crystal	symmetry	case	theory	electron affinity [eV]
Na2PdCl6	-	sheet	HSE06	5.8
CrClBr₂	C2/m	atomically thin sheet, thickness 1 layer	rev-vdW-DF2	4.9